DFT results

We ran r²SCAN+rVV10 on a surface Ir atom (bonded to O and 9 Ir, and to C and Co of the adsorbate; 1.2 Å below the adsorbate-free surface's top heavy atom) beside intact adsorbed Co(CO)3(NO) on Ir(111) slab with a p(2×2) array of O adatoms in threefold fcc positions (¼ monolayer) (surface concentration Γ = 0.98 nm⁻²) (remark: partly dissociated, with a bond stretched by over 18%; at best metastable, as a reacted form is lower) and found that its d(Ir–O) is 2.07 Å, its minimum Ir–Ir bond length is 2.63 Å, its upper end of the Ir–Ir bond-length range is 2.86 Å, its interatomic distance of the Ir-C bond (substrate to adsorbate) is 2.16 Å and its interatomic distance of the Ir-Co bond (substrate to adsorbate) is 2.52 Å.